Calculated properties

crystal & space group & system & theory & remark & result \\
\hline
Hf$_3$PtS$_8$ & C2/m, No. 12 & bismuth-on-sulfur substitution (site 3 of 4), substituted fraction x = 1/24 & r2SCAN meta-GGA & - & M$_{tot}$ per cell 1 μ_B; largest on-site spin moment 0.294 μ_B \\
YAuSi & P63mc & La substituting for Y, 1 in 8 & r2SCAN meta-GGA & - & substitutional energy 0.10 eV \\
La2Zn2In & P4/mbm & - & MS-PBEl & - & density of electronic states g(E) within roughly 0.4 eV on either side of the Fermi level 0.800 states/eV per atom \\
Au$_3$La$_3$Pd$_2$ & Cmcm, No. 63 & - & WC & doubtful: it includes the strain energy of another functional's geometry & formation energy per atom -0.79 eV/atom \\
BaSr2FeO5 & Immm & (010) surface, 5.8 Å film & DFT (PBEsol) & - & largest on-site spin moment 2.764 μ_B \\
BGeNaO$_4$ & I$\bar{4}$, No. 82 & (100) surface, slab thickness = 12.1 Å & vdW-DF-cx & - & electron affinity (EA) 4.21 eV \\
Au$_3$BiIn$_3$Sb$_2$ & P3m1, No. 156 & (11$\bar{2}$0) surface, slab thickness = 4.6 Å & HSE06 hybrid DFT & doubtful: it includes the strain energy of another functional's geometry & surface energy per unit area 0.44 J/m² \\
TaMoS3Se & P3m1 & Sb substituting for Se (next to 3 Ta), 1 in 6 & PBEsol+DMFT & - & largest screened d-shell local moment in the paramagnetic phase 0.083 μ_B; largest unscreened (instantaneous) d-shell local moment 1.745 μ_B \\
CN$_3$Nb$_4$Ru$_4$ & I4mm, No. 107 & - & r2SCAN meta-GGA & - & B$_0$ 298 GPa \\
S$_2$SeZn$_3$ & P31m, No. 157 & (10$\bar{1}$0) surface, slab thickness = 11.5 Å & HSE06 hybrid DFT & - & electron affinity (EA) 3.30 eV \\
Ge$_3$Ni$_2$Zr$_2$ & Cmcm, No. 63 & - & r2SCAN meta-GGA & - & atomic volume 15.7 Å3/atom \\
NSiTi$_2$ & P6$_3$/mmc, No. 194 & bismuth-on-silicon substitution, substituted fraction x = 1/8 & r2SCAN+SOC & - & substitutional energy 2.47 eV \\
P$_5$ScY$_4$ & I4/m, No. 87 & neutral interstitial oxygen, 30-atom supercell & r2SCAN meta-GGA & - & maximum host-atom displacement 0.429 angstrom \\
V4CrMn3 & P4/mmm & (110) surface, 10.1 Å film & r2SCAN meta-GGA & - & E$_{vac}$ − E$_F$ 4.83 eV \\
PuBi & Fm-3m & W substituting for Pu, 1 in 16 & DFT (PBEsol) & - & a-axis lattice constant 6.263 angstrom; average distance from the dopant site to its 6 nearest neighbors 2.935 angstrom; volume change per atom -1.905 % \\
Co$_3$Si$_2$ & P$\bar{3}$m1, No. 164 & aluminum-on-silicon substitution, substituted fraction x = 1/12 & optB86b-vdW & doubtful: it includes the strain energy of another functional's geometry & substitutional energy 0.81 eV \\